Computed values

DFT-PBEsol run on Ca3Cu2Sb2Sr [#115] finished: shear sound speed (polycrystalline) = 2.340 km s⁻¹, θD from elastic constants = 262.2 K
r²SCAN+D3(BJ)-ATM+SOC run on CdSe [P42/mnm], (101) surface, 11.2 Å film (remark: doubtful: it includes the strain energy of another functional's geometry) finished: surface energy σ = 0.43 J/m^2
DFT-HSE06 run on Co2La [#227], Al-for-Co substitution, 1 in 16 (remark: doubtful: the cells may be in different spin or electronic states, so their differences needn't come from the stated change) finished: density of states within about 0.4 eV of the Fermi energy = 0.518 states/eV per atom, spin polarisation of the electronic states near the Fermi level = -15.13 %, total magnetization of the cell = 20.61 μB, largest local magnetic moment (spin contribution) = 2.051 μB
DFT-PBEsol run on Si3VW4(101) slab [#140], 4.3 Å film finished: surface energy σ = 2.50 J/m^2
DFT-PBEsol run on MgSc5Ni4 [P4/mmm] finished: ΔHf = -0.41 eV/atom
DFT-r2SCAN run on AlSiTa [#153] finished: computed band gap Eg = 0.00 eV
DFT-PBEsol run on AlS [Fm-3m] finished: density of states within about 0.4 eV of the Fermi energy = 0.390 states/eV per atom
optB88-vdW run on Cu3Pt2 [#12], neutral B interstitial, 30-atom cell, Pt-rich (remark: doubtful: it includes the strain energy of another functional's geometry) finished: defect formation enthalpy ΔHf = 1.25 eV
DFT-r2SCAN run on Ni2ScY5Zn4 [#12] finished: density of states within about 0.4 eV of the Fermi energy = 0.637 states/eV per atom, GH = 38.10 GPa, VRH-averaged elastic modulus E = 97.53 GPa, Poisson's ratio νH in the Hill approximation = 0.280, longitudinal acoustic velocity (polycrystalline average) = 4.635 km s⁻¹, shear sound speed (polycrystalline) = 2.563 km s⁻¹
r²SCAN+SOC run on AlMo3N6W2 [#156], neutral W-on-Al antisite, 48-atom cell finished: density of states within about 0.4 eV of the Fermi energy = 0.519 states/eV per atom
v2-sregTM run on GaIrRhZn [#216] finished: density of states within about 0.2 eV of the Fermi energy = 0.249 states/eV per atom, average electron speed at the Fermi level = 8.991 10⁵ m/s
DFT-r2SCAN run on AgHg2BSe4 [I-4] finished: single-crystal elastic constant C44 = 19.42 GPa, Poisson's ratio νH in the Hill approximation = 0.372, longitudinal acoustic velocity (polycrystalline average) = 3.408 km s⁻¹, shear sound speed (polycrystalline) = 1.540 km s⁻¹, θD from elastic constants = 178.8 K
DFT-PBEsol run on Br3FrNi [#194], neutral Fr vacancy defect, 30-atom cell, from the pure elements finished: defect formation enthalpy ΔHf = 3.71 eV
DFT-HSE06 run on Br8NiPtTl4 [#139] finished: D_calc = 5.653 g cm⁻³, mean nearest-neighbour distance = 2.701 Å, a-axis length = 10.62 Å, lattice constant c = 8.919 Å, average bond length from Pt to its 4 closest atoms = 2.440 Å, average bond length from Ni to its 4 closest atoms = 2.345 Å
DFT-PBEsol run on TiRh2Al3, (110) film, about 8 Å thick (on the ordered crystal's own axes), with Co for the outermost Al finished: net magnetic moment μ = 0.19 μ_B/atom
PET-MAD-S 1.6 (machine-learned potential) run on AuAg2Sn [P4/mmm], In substituting for Sn, 1 in 8 finished: energy of substitution = -0.37 eV